Calculated properties

crystal	system	method	remark	reaction energy with each species adsorbed separately [eV]
dissociation of adsorbed Hacac into adsorbed acac and H on Mo(321)	Hacac: acetylacetone (enol), acac: acetylacetonate	rev-vdW-DF2	not checked against measurements	-1.27
SiHOC(CH3)(CHC(CH3)(O))(ads) → SiOC(CH3)(CHC(CH3)(O))(ads) + H(ads) on Ru(0001)	-	optB88-vdW//rev-vdW-DF2	not checked against measurements	-0.09